Relaxed structures from a DFT study of SiMe2Cl2 adsorbed on bare monoclinic ZrO2(-111)

They can include metastable forms and reference structures, such as a clean host or a free molecule. Learned potentials proposed many of the starting structures, and made any amorphous part.

A slab (C2Cl2H6O72SiZr36), relaxed in r2SCAN+rVV10 with the first 36 atoms held:
119
Lattice="11.9703 0 0 -4.9808 11.1149 0 0 0 30" pbc="T T F"
O 8.003 3.232 5
O 2.352 6.937 5
O -3.298 10.642 5
O 10.682 0.442 5.446
O 5.032 4.147 5.446
O -0.619 7.852 5.446
O 4.436 0.532 5.537
O -1.214 4.237 5.537
O 5.106 7.942 5.537
O 8.232 0.659 5.926
Zr 9.528 2.347 5.899
O 2.582 4.364 5.926
Zr 3.877 6.052 5.899
O -3.069 8.069 5.926
Zr -1.773 9.757 5.899
O 1.8 2.027 6.142
O 8.12 5.732 6.142
O 2.47 9.437 6.142
Zr 3.832 2.599 6.155
Zr -1.819 6.304 6.155
Zr 4.501 10.009 6.155
Zr 6.307 0.128 6.431
Zr 0.589 0.353 6.428
Zr 0.657 3.833 6.431
Zr 6.909 4.058 6.428
Zr 6.976 7.538 6.431
Zr 1.258 7.763 6.428
O 5.876 2.143 6.948
O 0.226 5.848 6.948
O 6.546 9.553 6.948
O -0.562 2.257 7.149
O 5.758 5.962 7.149
O 0.108 9.667 7.149
O 8.593 3.098 7.498
O 2.943 6.803 7.498
O -2.708 10.508 7.498
O 3.773 2.948 8.137
O -1.877 6.65 8.138
O 4.441 10.365 8.139
O 6.693 0.215 8.513
O 1.04 3.921 8.51
O 7.361 7.621 8.511
O 0.24 0.304 8.738
O 6.562 4.005 8.737
O 0.912 7.71 8.736
Zr -0.11 5.77 9.049
Zr 6.209 9.479 9.045
Zr 5.546 2.067 9.052
O 4.256 0.471 9.225
O -1.401 4.175 9.219
O 4.924 7.88 9.213
Zr -0.279 2.292 9.297
Zr 6.042 5.991 9.289
Zr 0.392 9.695 9.289
Zr 8.615 3.598 9.526
Zr 2.967 7.313 9.518
Zr -2.684 11.016 9.513
O 9.74 1.719 9.606
O 4.085 5.43 9.592
O -1.568 9.128 9.587
Zr 8.444 0.127 9.765
Zr 2.798 3.834 9.753
Zr -2.853 7.534 9.754
O 1.781 1.89 10.068
O 8.098 5.587 10.076
O 2.451 9.302 10.072
O 7.3 1.979 10.309
O 1.645 5.683 10.3
O -4.006 9.39 10.291
O 4.567 2.97 10.652
O -1.077 6.658 10.666
O 5.231 10.351 10.663
O -0.248 2.799 11.32
O 6.054 6.469 11.319
O 0.394 10.138 11.316
O 8.889 3.634 11.685
O 3.248 7.347 11.66
O -2.399 11.046 11.655
O -3.196 7.459 11.845
O 8.104 0.04 11.87
O 2.469 3.751 11.857
Zr 1.437 1.833 12.37
Zr 7.689 2.055 12.416
Zr 7.748 5.533 12.382
Zr 2.035 5.766 12.382
Zr 2.098 9.242 12.388
Zr -3.62 9.465 12.371
Zr 4.508 3.282 12.638
Zr -1.14 7.01 12.646
Zr 5.185 10.694 12.641
O 0.23 0.153 12.674
O 5.716 1.505 12.744
O 6.541 3.848 12.72
O 0.899 7.567 12.701
Zr -1.179 3.552 12.935
O 0.113 5.233 12.9
Zr 5.127 7.24 12.913
O 6.427 8.929 12.876
Zr -0.529 10.952 12.892
O 9.628 1.63 13.203
O 3.897 5.37 13.283
O -2.339 5.482 13.336
O -1.762 9.06 13.28
O 3.307 1.747 13.375
O 3.976 9.152 13.383
O 0.357 2.641 13.815
O 6.657 6.367 13.815
O 0.998 10.087 13.811
H 11.15 0.818 15.087
Cl 7.394 1.515 15.331
H 4.939 10.655 15.465
C 10.448 0.43 15.83
Cl 9.905 3.638 15.83
Si 9.225 1.736 16.305
H 11.017 0.126 16.713
C 8.824 1.751 18.107
H 8.101 2.532 18.343
H 8.404 0.788 18.405
H 9.73 1.927 18.691

A slab (C2Cl2H6O72SiZr36), relaxed in r2SCAN+rVV10 with the first 36 atoms held:
119
Lattice="11.9703 0 0 -4.9808 11.1149 0 0 0 30" pbc="T T F"
O 8.003 3.232 5
O 2.352 6.937 5
O -3.298 10.642 5
O 10.682 0.442 5.446
O 5.032 4.147 5.446
O -0.619 7.852 5.446
O 4.436 0.532 5.537
O -1.214 4.237 5.537
O 5.106 7.942 5.537
O 8.232 0.659 5.926
Zr 9.528 2.347 5.899
O 2.582 4.364 5.926
Zr 3.877 6.052 5.899
O -3.069 8.069 5.926
Zr -1.773 9.757 5.899
O 1.8 2.027 6.142
O 8.12 5.732 6.142
O 2.47 9.437 6.142
Zr 3.832 2.599 6.155
Zr -1.819 6.304 6.155
Zr 4.501 10.009 6.155
Zr 6.307 0.128 6.431
Zr 0.589 0.353 6.428
Zr 0.657 3.833 6.431
Zr 6.909 4.058 6.428
Zr 6.976 7.538 6.431
Zr 1.258 7.763 6.428
O 5.876 2.143 6.948
O 0.226 5.848 6.948
O 6.546 9.553 6.948
O -0.562 2.257 7.149
O 5.758 5.962 7.149
O 0.108 9.667 7.149
O 8.593 3.098 7.498
O 2.943 6.803 7.498
O -2.708 10.508 7.498
O 3.773 2.952 8.14
O -1.876 6.657 8.139
O 4.446 10.366 8.137
O 6.69 0.217 8.513
O 1.045 3.918 8.511
O 7.363 7.624 8.511
O 0.243 0.301 8.738
O 6.561 4.008 8.736
O 0.909 7.713 8.739
Zr -0.107 5.772 9.048
Zr 6.212 9.477 9.049
Zr 5.536 2.072 9.057
O 4.25 0.47 9.214
O -1.399 4.177 9.202
O 4.921 7.884 9.201
Zr -0.277 2.291 9.285
Zr 6.042 5.995 9.288
Zr 0.39 9.703 9.298
Zr 8.618 3.608 9.517
Zr 2.966 7.316 9.513
Zr -2.682 11.011 9.52
O 9.742 1.721 9.601
O 4.088 5.431 9.6
O -1.566 9.127 9.597
Zr 8.449 0.127 9.753
Zr 2.808 3.832 9.764
Zr -2.852 7.532 9.758
O 1.778 1.888 10.076
O 8.097 5.593 10.072
O 2.447 9.306 10.063
O 7.3 1.979 10.294
O 1.647 5.684 10.294
O -4.005 9.385 10.3
O 4.565 2.952 10.675
O -1.085 6.644 10.67
O 5.235 10.35 10.668
O -0.258 2.799 11.307
O 6.064 6.505 11.31
O 0.395 10.179 11.325
O 3.248 7.355 11.649
O 8.906 3.637 11.658
O -2.398 11.046 11.667
O 8.114 0.049 11.853
O 2.463 3.762 11.863
O -3.19 7.455 11.858
Zr 1.434 1.83 12.351
Zr 7.679 2.062 12.372
Zr 7.749 5.541 12.378
Zr 2.029 5.776 12.371
Zr 2.103 9.246 12.365
Zr -3.614 9.469 12.38
Zr 5.179 10.706 12.649
O 0.22 0.163 12.663
Zr 4.503 3.302 12.685
O 6.543 3.864 12.65
Zr -1.144 7 12.653
O 0.889 7.571 12.673
O 5.746 1.518 12.85
Zr -1.189 3.547 12.904
O 0.107 5.234 12.896
Zr 5.128 7.256 12.905
O 6.433 8.943 12.894
Zr -0.514 10.955 12.949
O 9.55 1.659 13.278
O 3.284 1.761 13.349
O 3.888 5.393 13.273
O -1.749 9.051 13.282
O -2.345 5.45 13.366
O 3.984 9.158 13.36
O 0.341 2.656 13.804
O 6.648 6.358 13.809
O 1.038 10.068 13.805
H 1.735 2.701 15.503
Cl 5.148 3.299 15.568
Cl 3.971 0.129 15.961
C 2.134 2.731 16.521
Si 3.844 2.084 16.657
H 2.111 3.764 16.876
H 1.472 2.136 17.156
H 5.554 1.669 18.373
C 4.532 2.051 18.371
H 4.537 3.056 18.797
H 3.923 1.406 19.007

A slab (C2Cl2H6O72SiZr36), relaxed in r2SCAN+rVV10 with the first 36 atoms held:
119
Lattice="11.9703 0 0 -4.9808 11.1149 0 0 0 30" pbc="T T F"
O 8.003 3.232 5
O 2.352 6.937 5
O -3.298 10.642 5
O 10.682 0.442 5.446
O 5.032 4.147 5.446
O -0.619 7.852 5.446
O 4.436 0.532 5.537
O -1.214 4.237 5.537
O 5.106 7.942 5.537
O 8.232 0.659 5.926
Zr 9.528 2.347 5.899
O 2.582 4.364 5.926
Zr 3.877 6.052 5.899
O -3.069 8.069 5.926
Zr -1.773 9.757 5.899
O 1.8 2.027 6.142
O 8.12 5.732 6.142
O 2.47 9.437 6.142
Zr 3.832 2.599 6.155
Zr -1.819 6.304 6.155
Zr 4.501 10.009 6.155
Zr 6.307 0.128 6.431
Zr 0.589 0.353 6.428
Zr 0.657 3.833 6.431
Zr 6.909 4.058 6.428
Zr 6.976 7.538 6.431
Zr 1.258 7.763 6.428
O 5.876 2.143 6.948
O 0.226 5.848 6.948
O 6.546 9.553 6.948
O -0.562 2.257 7.149
O 5.758 5.962 7.149
O 0.108 9.667 7.149
O 8.593 3.098 7.498
O 2.943 6.803 7.498
O -2.708 10.508 7.498
O 3.776 2.96 8.139
O -1.874 6.659 8.138
O 4.445 10.374 8.137
O 6.694 0.22 8.512
O 1.044 3.921 8.511
O 7.365 7.623 8.509
O 0.241 0.304 8.738
O 6.562 4.008 8.739
O 0.911 7.713 8.737
Zr -0.107 5.771 9.049
Zr 6.21 9.479 9.046
Zr 5.54 2.072 9.058
O 4.251 0.471 9.201
O -1.403 4.178 9.201
O 4.918 7.884 9.188
Zr -0.276 2.294 9.287
Zr 6.041 5.996 9.287
Zr 0.393 9.702 9.287
Zr 8.616 3.602 9.521
Zr 2.967 7.319 9.514
Zr -2.682 11.018 9.517
O 9.744 1.724 9.612
O 4.093 5.431 9.613
O -1.561 9.129 9.6
Zr 8.445 0.131 9.761
Zr 2.806 3.83 9.765
Zr -2.85 7.537 9.753
O 1.781 1.892 10.073
O 8.1 5.593 10.074
O 2.448 9.308 10.065
O 7.3 1.983 10.308
O 1.649 5.685 10.296
O -4.005 9.386 10.293
O 4.553 2.935 10.672
O -1.083 6.645 10.669
O 5.228 10.344 10.665
O -0.235 2.831 11.302
O 6.081 6.543 11.299
O 0.414 10.203 11.31
O 3.252 7.364 11.648
O -2.39 11.043 11.647
O 8.905 3.647 11.677
O 8.103 0.056 11.864
O 2.473 3.764 11.873
O -3.182 7.463 11.854
Zr 1.44 1.841 12.369
Zr 7.688 2.072 12.403
Zr 7.761 5.546 12.358
Zr 2.036 5.784 12.371
Zr 2.105 9.261 12.379
Zr -3.613 9.474 12.372
O 0.231 0.168 12.638
O 6.521 3.89 12.584
Zr 5.189 10.713 12.641
Zr 4.51 3.304 12.675
Zr -1.138 7.011 12.65
O 0.893 7.586 12.667
O 5.756 1.54 12.864
Zr -1.171 3.558 12.902
O 0.114 5.251 12.902
Zr 5.128 7.267 12.892
O 6.444 8.948 12.916
Zr -0.518 10.967 12.902
O 9.626 1.628 13.204
O 3.301 1.73 13.348
O 3.9 5.409 13.264
O -1.749 9.073 13.282
O -2.342 5.47 13.365
O 3.983 9.16 13.361
O 0.346 2.664 13.806
O 6.651 6.355 13.805
O 1.009 10.087 13.811
Cl 8.006 2.706 15.391
Cl 4.73 3.305 15.687
H 6.92 5.861 15.848
Si 6.564 3.579 16.62
C 6.931 5.363 16.823
H 7.914 5.49 17.282
H 6.182 5.825 17.47
H 6.323 1.522 17.937
C 6.525 2.569 18.164
H 7.486 2.635 18.678
H 5.747 2.938 18.835

A slab (C2Cl2H6O72SiZr36), relaxed in r2SCAN+rVV10 with the first 36 atoms held:
119
Lattice="11.9703 0 0 -4.9808 11.1149 0 0 0 30" pbc="T T F"
O 8.003 3.232 5
O 2.352 6.937 5
O -3.298 10.642 5
O 10.682 0.442 5.446
O 5.032 4.147 5.446
O -0.619 7.852 5.446
O 4.436 0.532 5.537
O -1.214 4.237 5.537
O 5.106 7.942 5.537
O 8.232 0.659 5.926
Zr 9.528 2.347 5.899
O 2.582 4.364 5.926
Zr 3.877 6.052 5.899
O -3.069 8.069 5.926
Zr -1.773 9.757 5.899
O 1.8 2.027 6.142
O 8.12 5.732 6.142
O 2.47 9.437 6.142
Zr 3.832 2.599 6.155
Zr -1.819 6.304 6.155
Zr 4.501 10.009 6.155
Zr 6.307 0.128 6.431
Zr 0.589 0.353 6.428
Zr 0.657 3.833 6.431
Zr 6.909 4.058 6.428
Zr 6.976 7.538 6.431
Zr 1.258 7.763 6.428
O 5.876 2.143 6.948
O 0.226 5.848 6.948
O 6.546 9.553 6.948
O -0.562 2.257 7.149
O 5.758 5.962 7.149
O 0.108 9.667 7.149
O 8.593 3.098 7.498
O 2.943 6.803 7.498
O -2.708 10.508 7.498
O 3.776 2.954 8.138
O -1.875 6.668 8.138
O 4.446 10.37 8.139
O 6.694 0.215 8.511
O 1.045 3.918 8.509
O 7.363 7.629 8.512
O 0.241 0.301 8.741
O 6.561 4.007 8.737
O 0.911 7.713 8.738
Zr 5.541 2.064 9.048
Zr -0.111 5.774 9.046
Zr 6.21 9.482 9.06
O 4.247 0.472 9.203
O -1.4 4.179 9.191
O 4.92 7.881 9.201
Zr -0.277 2.29 9.289
Zr 6.042 5.995 9.283
Zr 0.394 9.703 9.286
Zr 8.618 3.613 9.512
Zr 2.968 7.312 9.515
Zr -2.687 11.011 9.525
O 9.742 1.726 9.611
O 4.088 5.423 9.601
O -1.558 9.133 9.61
Zr 8.457 0.124 9.765
Zr 2.799 3.829 9.755
Zr -2.856 7.543 9.762
O 1.78 1.887 10.075
O 8.1 5.604 10.064
O 2.451 9.301 10.072
O 7.299 1.978 10.294
O 1.645 5.681 10.295
O -4.005 9.388 10.312
O 4.566 2.938 10.67
O -1.092 6.642 10.667
O 5.224 10.347 10.674
O -0.244 2.827 11.303
O 6.065 6.497 11.304
O 0.435 10.239 11.3
O 8.897 3.664 11.646
O 3.261 7.338 11.649
O -2.4 11.046 11.675
O 8.123 0.058 11.874
O 2.468 3.757 11.858
O -3.195 7.466 11.869
Zr 1.43 1.84 12.374
Zr 7.681 2.081 12.367
Zr 7.762 5.549 12.369
Zr 2.036 5.768 12.373
Zr 2.106 9.253 12.372
Zr -3.616 9.475 12.414
O 0.209 0.169 12.606
Zr -1.131 7.009 12.643
O 0.901 7.578 12.643
Zr 4.509 3.299 12.651
O 6.539 3.881 12.663
Zr 5.172 10.711 12.68
O 5.763 1.546 12.9
Zr -1.19 3.56 12.9
O 0.121 5.247 12.91
Zr 5.126 7.252 12.888
O 6.403 8.944 12.865
Zr -0.508 10.965 12.897
O -1.674 9.052 13.213
O 9.54 1.713 13.259
O 3.9 5.37 13.285
O 3.308 1.754 13.363
O -2.338 5.458 13.364
O 3.963 9.141 13.364
O 0.326 2.653 13.805
O 6.661 6.37 13.803
O 1.014 10.075 13.805
Cl -3.594 9.374 15.446
Cl 10.603 0.104 15.558
H 4.628 8.33 15.655
H 6.059 7.27 15.804
C 5.502 8.089 16.268
Si 6.557 9.593 16.442
H 5.147 7.768 17.249
C 6.972 10.074 18.174
H -4.382 10.973 18.192
H 7.519 9.268 18.668
H 6.057 10.267 18.739

A slab (C2Cl2H6O72SiZr36), relaxed in r2SCAN+rVV10 with the first 36 atoms held:
119
Lattice="11.9703 0 0 -4.9808 11.1149 0 0 0 30" pbc="T T F"
O 8.003 3.232 5
O 2.352 6.937 5
O -3.298 10.642 5
O 10.682 0.442 5.446
O 5.032 4.147 5.446
O -0.619 7.852 5.446
O 4.436 0.532 5.537
O -1.214 4.237 5.537
O 5.106 7.942 5.537
O 8.232 0.659 5.926
Zr 9.528 2.347 5.899
O 2.582 4.364 5.926
Zr 3.877 6.052 5.899
O -3.069 8.069 5.926
Zr -1.773 9.757 5.899
O 1.8 2.027 6.142
O 8.12 5.732 6.142
O 2.47 9.437 6.142
Zr 3.832 2.599 6.155
Zr -1.819 6.304 6.155
Zr 4.501 10.009 6.155
Zr 6.307 0.128 6.431
Zr 0.589 0.353 6.428
Zr 0.657 3.833 6.431
Zr 6.909 4.058 6.428
Zr 6.976 7.538 6.431
Zr 1.258 7.763 6.428
O 5.876 2.143 6.948
O 0.226 5.848 6.948
O 6.546 9.553 6.948
O -0.562 2.257 7.149
O 5.758 5.962 7.149
O 0.108 9.667 7.149
O 8.593 3.098 7.498
O 2.943 6.803 7.498
O -2.708 10.508 7.498
O 3.763 2.962 8.148
O -1.88 6.647 8.134
O 4.449 10.367 8.134
O 6.69 0.21 8.509
O 1.057 3.916 8.522
O 7.355 7.621 8.506
O 0.261 0.32 8.748
O 6.559 4.011 8.733
O 0.909 7.7 8.746
Zr 5.531 2.073 9.047
Zr 6.208 9.475 9.046
Zr -0.095 5.764 9.057
O 4.251 0.465 9.204
O -1.395 4.178 9.21
O 4.919 7.886 9.219
Zr -0.268 2.3 9.294
Zr 6.037 5.997 9.298
Zr 0.389 9.693 9.282
Zr 8.616 3.614 9.508
Zr 2.961 7.294 9.525
Zr -2.679 11.02 9.521
O 9.746 1.725 9.595
O 4.086 5.423 9.584
O -1.575 9.129 9.576
Zr 8.451 0.133 9.737
Zr -2.857 7.534 9.739
Zr 2.824 3.835 9.821
O 1.799 1.916 10.141
O 8.078 5.598 10.078
O 2.454 9.296 10.062
O 7.307 1.985 10.277
O 1.644 5.662 10.336
O -4.022 9.374 10.293
O -1.11 6.659 10.648
O 4.567 2.916 10.665
O 5.245 10.367 10.663
O -0.254 2.787 11.318
O 6.004 6.469 11.338
O 0.389 10.148 11.306
O 8.912 3.632 11.643
O -2.41 10.989 11.626
O 3.254 7.322 11.656
O 8.11 0.06 11.83
O -3.213 7.455 11.853
O 2.618 3.842 12.026
Zr 2.101 9.252 12.35
Zr 1.424 1.841 12.399
Zr 7.711 2.058 12.351
Zr 7.705 5.54 12.378
Zr -3.632 9.468 12.367
Zr 1.976 5.836 12.475
O 6.546 3.821 12.646
Zr -1.193 6.986 12.628
O 0.844 7.593 12.642
Zr 5.178 10.748 12.637
O 0.233 0.188 12.67
Zr 4.584 3.084 12.721
O 5.771 1.434 12.798
O 0.042 5.24 12.758
Zr -1.207 3.562 12.898
Zr 5.119 7.34 12.948
O 6.421 8.985 12.927
Zr -0.558 10.847 12.92
O 3.305 1.581 13.338
O 9.563 1.66 13.26
O -1.77 9.048 13.284
O 3.968 9.222 13.317
O -2.375 5.447 13.36
O 0.347 2.715 13.807
O 3.666 5.902 13.775
O 6.639 6.37 13.797
O 1.019 10.04 13.801
H 1.303 6.506 14.944
H 1.355 4.708 14.99
Cl 4.67 3.761 15.246
H 4.371 8.063 15.26
C 1.681 5.63 15.491
Si 3.551 5.686 15.611
C 4.512 7.249 15.982
H 5.574 7.009 16.063
H 1.199 5.633 16.467
H 4.196 7.641 16.948
Cl 3.602 5.04 17.719

A slab (C2Cl2H6O72SiZr36), relaxed in r2SCAN+rVV10 with the first 36 atoms held:
119
Lattice="11.9703 0 0 -4.9808 11.1149 0 0 0 30" pbc="T T F"
O 8.003 3.232 5
O 2.352 6.937 5
O -3.298 10.642 5
O 10.682 0.442 5.446
O 5.032 4.147 5.446
O -0.619 7.852 5.446
O 4.436 0.532 5.537
O -1.214 4.237 5.537
O 5.106 7.942 5.537
O 8.232 0.659 5.926
Zr 9.528 2.347 5.899
O 2.582 4.364 5.926
Zr 3.877 6.052 5.899
O -3.069 8.069 5.926
Zr -1.773 9.757 5.899
O 1.8 2.027 6.142
O 8.12 5.732 6.142
O 2.47 9.437 6.142
Zr 3.832 2.599 6.155
Zr -1.819 6.304 6.155
Zr 4.501 10.009 6.155
Zr 6.307 0.128 6.431
Zr 0.589 0.353 6.428
Zr 0.657 3.833 6.431
Zr 6.909 4.058 6.428
Zr 6.976 7.538 6.431
Zr 1.258 7.763 6.428
O 5.876 2.143 6.948
O 0.226 5.848 6.948
O 6.546 9.553 6.948
O -0.562 2.257 7.149
O 5.758 5.962 7.149
O 0.108 9.667 7.149
O 8.593 3.098 7.498
O 2.943 6.803 7.498
O -2.708 10.508 7.498
O 3.78 2.971 8.132
O -1.876 6.66 8.135
O 4.438 10.362 8.138
O 6.7 0.216 8.511
O 1.044 3.924 8.511
O 7.364 7.621 8.514
O 0.242 0.31 8.74
O 6.562 4.016 8.742
O 0.912 7.716 8.73
Zr -0.11 5.771 9.046
Zr 6.213 9.486 9.038
Zr 5.555 2.068 9.055
O 4.251 0.473 9.169
O -1.401 4.177 9.202
O 4.925 7.876 9.211
Zr -0.278 2.305 9.314
Zr 6.036 6.004 9.318
Zr 0.395 9.708 9.282
Zr 8.613 3.579 9.505
Zr 2.966 7.318 9.507
Zr -2.68 11.032 9.515
O 9.743 1.721 9.593
O 4.098 5.428 9.631
O -1.555 9.136 9.605
Zr 2.798 3.825 9.748
Zr -2.843 7.557 9.741
Zr 8.438 0.144 9.775
O 1.778 1.898 10.071
O 8.109 5.586 10.08
O 2.444 9.3 10.073
O 7.307 1.991 10.303
O 1.652 5.695 10.294
O -3.999 9.397 10.288
O 4.523 2.891 10.649
O 5.23 10.343 10.648
O -1.079 6.657 10.65
O -0.235 2.835 11.335
O 0.417 10.263 11.295
O 6.105 6.535 11.368
O -2.373 11.052 11.644
O 8.941 3.664 11.656
O 3.295 7.351 11.653
O -3.186 7.457 11.835
O 8.079 0.071 11.864
O 2.475 3.767 11.858
Zr 7.861 5.463 12.255
Zr 1.433 1.846 12.38
O 6.502 3.921 12.388
Zr 2.029 5.764 12.368
Zr 2.092 9.293 12.362
Zr -3.595 9.463 12.368
Zr 7.733 2.089 12.475
Zr 4.525 3.317 12.615
Zr -1.11 7.042 12.624
O 0.915 7.594 12.594
Zr 5.224 10.697 12.615
O 0.269 0.129 12.662
O 5.787 1.583 12.926
O 0.14 5.258 12.94
Zr 5.038 7.311 12.886
O 6.47 8.865 12.935
Zr -0.514 11.006 12.898
O 9.772 1.541 13.008
Zr -1.194 3.538 12.992
O 3.932 5.39 13.246
O 3.32 1.757 13.344
O -2.303 5.528 13.299
O -1.734 9.075 13.262
O 3.978 9.166 13.297
O 0.368 2.661 13.832
O 0.997 10.088 13.797
O 6.695 6.196 13.922
Cl 8.414 3.249 14.753
H 5.84 3.485 15.287
Si 6.357 5.895 15.485
H 4.367 4.457 15.617
C 5.426 4.328 15.845
Cl 4.877 7.427 15.751
H 8.127 7.313 16.392
H 8.565 5.597 16.472
C 7.752 6.312 16.612
H 5.518 4.067 16.902
H 7.44 6.283 17.657

A slab (C2Cl2H6O72SiZr36), relaxed in r2SCAN+rVV10 with the first 36 atoms held:
119
Lattice="11.9703 0 0 -4.9808 11.1149 0 0 0 30" pbc="T T F"
O 8.003 3.232 5
O 2.352 6.937 5
O -3.298 10.642 5
O 10.682 0.442 5.446
O 5.032 4.147 5.446
O -0.619 7.852 5.446
O 4.436 0.532 5.537
O -1.214 4.237 5.537
O 5.106 7.942 5.537
O 8.232 0.659 5.926
Zr 9.528 2.347 5.899
O 2.582 4.364 5.926
Zr 3.877 6.052 5.899
O -3.069 8.069 5.926
Zr -1.773 9.757 5.899
O 1.8 2.027 6.142
O 8.12 5.732 6.142
O 2.47 9.437 6.142
Zr 3.832 2.599 6.155
Zr -1.819 6.304 6.155
Zr 4.501 10.009 6.155
Zr 6.307 0.128 6.431
Zr 0.589 0.353 6.428
Zr 0.657 3.833 6.431
Zr 6.909 4.058 6.428
Zr 6.976 7.538 6.431
Zr 1.258 7.763 6.428
O 5.876 2.143 6.948
O 0.226 5.848 6.948
O 6.546 9.553 6.948
O -0.562 2.257 7.149
O 5.758 5.962 7.149
O 0.108 9.667 7.149
O 8.593 3.098 7.498
O 2.943 6.803 7.498
O -2.708 10.508 7.498
O 3.774 2.955 8.135
O -1.882 6.657 8.138
O 4.45 10.382 8.132
O 6.694 0.219 8.511
O 1.044 3.916 8.514
O 7.369 7.626 8.511
O 0.242 0.312 8.742
O 6.563 4.011 8.73
O 0.911 7.72 8.74
Zr 5.54 2.066 9.045
Zr -0.107 5.781 9.038
Zr 6.225 9.478 9.055
O 4.249 0.472 9.202
O -1.395 4.171 9.211
O 4.921 7.883 9.168
Zr -0.284 2.299 9.318
Zr 6.045 6.003 9.282
Zr 0.391 9.715 9.314
Zr 8.616 3.613 9.507
Zr 2.971 7.327 9.515
Zr -2.688 10.989 9.505
O 9.749 1.723 9.631
O 4.095 5.431 9.606
O -1.558 9.131 9.593
Zr 8.448 0.12 9.748
Zr 2.807 3.852 9.741
Zr -2.863 7.553 9.775
O 1.789 1.881 10.08
O 8.094 5.595 10.073
O 2.447 9.308 10.071
O 7.302 1.99 10.294
O 1.651 5.692 10.289
O -3.994 9.4 10.303
O -1.09 6.638 10.649
O 5.191 10.3 10.649
O 4.572 2.951 10.651
O 6.068 6.558 11.295
O 0.435 10.245 11.335
O -0.215 2.83 11.368
O 3.277 7.347 11.644
O 8.944 3.648 11.653
O -2.36 11.074 11.656
O 2.464 3.751 11.836
O 8.124 0.062 11.858
O -3.222 7.481 11.863
Zr 1.54 1.758 12.256
O 0.181 0.217 12.386
Zr 7.679 2.059 12.368
Zr 7.743 5.588 12.362
Zr 2.055 5.758 12.368
Zr 2.102 9.256 12.38
Zr -3.568 9.499 12.474
Zr 4.54 3.337 12.625
O 6.565 3.889 12.594
Zr -1.096 6.993 12.615
Zr 5.194 10.727 12.615
O 0.938 7.539 12.662
O 5.791 1.553 12.94
Zr -1.283 3.607 12.886
O 0.15 5.16 12.935
Zr 5.137 7.301 12.897
O 6.456 8.993 12.926
O -1.53 8.952 13.009
Zr -0.525 10.947 12.992
O 9.582 1.685 13.244
O 3.347 1.822 13.299
O 3.917 5.37 13.262
O -2.342 5.461 13.298
O 3.989 9.167 13.344
O 6.647 6.383 13.797
O 1.037 10.071 13.832
O 0.375 2.49 13.924
Cl -2.893 10.659 14.753
H 6.49 10.887 15.252
Si 0.026 2.177 15.482
H 10.001 0.743 15.605
C 11.061 0.608 15.825
Cl -1.452 3.712 15.751
H 1.794 3.583 16.417
H 2.222 1.864 16.492
C 1.411 2.582 16.626
H 11.158 0.329 16.877
H 1.085 2.551 17.667

A slab (C2Cl2H6O72SiZr36), relaxed in r2SCAN+rVV10 with the first 36 atoms held:
119
Lattice="11.9703 0 0 -4.9808 11.1149 0 0 0 30" pbc="T T F"
O 8.003 3.232 5
O 2.352 6.937 5
O -3.298 10.642 5
O 10.682 0.442 5.446
O 5.032 4.147 5.446
O -0.619 7.852 5.446
O 4.436 0.532 5.537
O -1.214 4.237 5.537
O 5.106 7.942 5.537
O 8.232 0.659 5.926
Zr 9.528 2.347 5.899
O 2.582 4.364 5.926
Zr 3.877 6.052 5.899
O -3.069 8.069 5.926
Zr -1.773 9.757 5.899
O 1.8 2.027 6.142
O 8.12 5.732 6.142
O 2.47 9.437 6.142
Zr 3.832 2.599 6.155
Zr -1.819 6.304 6.155
Zr 4.501 10.009 6.155
Zr 6.307 0.128 6.431
Zr 0.589 0.353 6.428
Zr 0.657 3.833 6.431
Zr 6.909 4.058 6.428
Zr 6.976 7.538 6.431
Zr 1.258 7.763 6.428
O 5.876 2.143 6.948
O 0.226 5.848 6.948
O 6.546 9.553 6.948
O -0.562 2.257 7.149
O 5.758 5.962 7.149
O 0.108 9.667 7.149
O 8.593 3.098 7.498
O 2.943 6.803 7.498
O -2.708 10.508 7.498
O 3.771 2.964 8.138
O -1.874 6.665 8.128
O 4.448 10.375 8.137
O 6.7 0.219 8.511
O 1.045 3.912 8.517
O 7.362 7.63 8.508
O 0.251 0.318 8.731
O 6.557 4.01 8.738
O 0.91 7.716 8.743
Zr 5.541 2.073 9.042
Zr 6.208 9.48 9.043
Zr -0.091 5.774 9.055
O 4.252 0.468 9.171
O -1.394 4.168 9.204
O 4.916 7.89 9.196
Zr -0.292 2.301 9.305
Zr 6.04 6.014 9.305
Zr 0.405 9.703 9.302
Zr 8.612 3.614 9.507
Zr 2.957 7.309 9.535
Zr -2.671 11.008 9.485
O 9.737 1.729 9.605
O 4.1 5.428 9.605
O -1.546 9.131 9.631
Zr -2.855 7.532 9.738
Zr 8.447 0.128 9.758
Zr 2.8 3.869 9.767
O 1.783 1.889 10.079
O 8.085 5.599 10.068
O 2.468 9.303 10.074
O 7.302 1.99 10.301
O 1.656 5.684 10.296
O -3.996 9.407 10.284
O -1.15 6.583 10.634
O 4.545 2.914 10.658
O 5.264 10.384 10.655
O 6.074 6.575 11.319
O 0.474 10.31 11.297
O -0.244 2.776 11.378
O 8.966 3.64 11.647
O -2.375 11.081 11.629
O 3.288 7.341 11.668
O -3.178 7.489 11.841
O 8.136 0.066 11.86
O 2.434 3.754 11.874
Zr 1.552 1.782 12.238
O 0.813 7.617 12.284
Zr 7.709 2.058 12.379
Zr 7.719 5.592 12.368
Zr 2.127 9.221 12.392
Zr -3.609 9.482 12.362
Zr 2.068 5.797 12.475
Zr 4.554 3.296 12.627
O 6.588 3.867 12.581
Zr -1.129 7.039 12.594
Zr 5.222 10.74 12.628
O 0.281 0.212 12.704
Zr -1.276 3.637 12.886
O 0.11 5.247 12.908
O 6.467 8.972 12.901
Zr -0.473 10.959 12.91
O 5.817 1.537 12.974
Zr 5.093 7.268 12.965
O 4.101 5.25 13.066
O -1.732 9.096 13.245
O 9.605 1.702 13.281
O -2.353 5.475 13.291
O 4.044 9.229 13.301
O 3.312 1.729 13.364
O 6.664 6.386 13.819
O 0.999 10.013 13.809
O 0.477 2.667 13.897
Cl 2.525 7.002 14.713
Si 0.404 2.62 15.514
H 11.076 0.546 15.746
Cl -1.342 3.797 15.8
H 0.846 0.243 15.914
H 1.961 4.474 15.953
H 2.735 2.888 16.122
C 0.036 0.932 16.17
C 1.825 3.458 16.329
H -0.068 0.94 17.257
H 1.696 3.507 17.412
